ZnInGaO4 (R3m), Sr on In's site, ordered model, charge -1, no free-carrier scattering, 1e20 defects/cm³ / PBEsol (partly with r²SCAN force constants) + T-matrix and Boltzmann transport (remark: the same calculation in r2SCAN missed its lab check on dopants that give free carriers; the defect's scattering is probably a little low; the real, disordered material conducts heat much less well) / mean phonon-defect scattering rate at 0.5 THz (force-constant perturbation only) 0.0083 ns⁻¹ / mean phonon-defect scattering rate at 1 THz (force-constant perturbation only) 0.12 ns⁻¹ / mean phonon-defect scattering rate at 1.5 THz (force-constant perturbation only) 2.2 ns⁻¹ / mean phonon-defect scattering rate at 2 THz (force-constant perturbation only) 9.2 ns⁻¹ / mean phonon-defect scattering rate at 3 THz (force-constant perturbation only) 23 ns⁻¹ / mean phonon-defect scattering rate at 4 THz (force-constant perturbation only) 26 ns⁻¹
β-Ga2O3 (C2/m), Sr on Ga's site, octahedral Ga site, charge -1, no free-carrier scattering, 1e20 defects/cm³ / PBEsol (partly with r²SCAN force constants) + T-matrix and Boltzmann transport (remark: the same calculation in r2SCAN missed its lab check on dopants that give free carriers; the defect's scattering is probably a little low; the longest shear waves are probably too slow) / mean phonon-defect scattering rate at 1 THz (force-constant perturbation only) 0.93 ns⁻¹